First-principles data

DFT (r2SCAN) predicts that Sc₃AlO₆ (space group No. 148) has a tensile strain at the peak stress of 16 % and an ideal tensile strength along c of 27.7 GPa.